Crystal; Symmetry; Case; Functional; Result
cubic IrVGe; F-43m, cubic; -; DFT-r2SCAN; mean atomic volume 16.2 Å³/atom
rhombohedral InBiSe2; R-3m, rhombohedral; -; HSE06 with spin-orbit coupling; "energy gap Eg from HSE06 with spin-orbit interaction 0.13 eV; E_inv (HSE06, negative for inverted bands) 0.64 eV; HSE06 topologically non-trivial gap 0.00 eV"
hexagonal BiSnIn; P63/mmc, hexagonal; (11-20) surface plane; r²SCAN+rVV10; E_surf 0.52 J m⁻²
rhombohedral Mg3GeTe4; R-3m, rhombohedral; -; r²SCAN+rVV10; mean atomic volume 26.2 Å³/atom